Calculated properties

At the r²SCAN0 level, SrCaTiPtO6 [I-4] (remark: doubtful: the cell and its end members may not have kept one structure) shows an enthalpy of mixing ΔH_mix from the I4/m end members Sr2TiPtO6 and Ca2TiPtO6 of 7.064 meV per atom.